Calculations on orthorhombic Mg<sub>2</sub>BO<sub>3</sub>F (space group Pnma) with r2SCAN+U, scaled to measurement yield a r2SCAN+U-derived photon energy of Mn(II) emission of 1.79 eV.
Calculations on BaSi2O5 (space group C2/c) with HSE06 yield a calculated lowest direct bandgap of 6.57 eV and a calculated band gap with SOC of 6.57 eV.